Computed values

* isolated Al⁰–Sn⁰ atom pair, lowest-energy state found, classical scattering from the repulsive branch, as a function of c.m. collision energy: scalar-relativistic PBE0 (remark: not checked against measurements) transport cross section at 100 eV 3.83 Å², transport cross section at 300 eV 2.32 Å², transport cross section at 1000 eV 1.17 Å²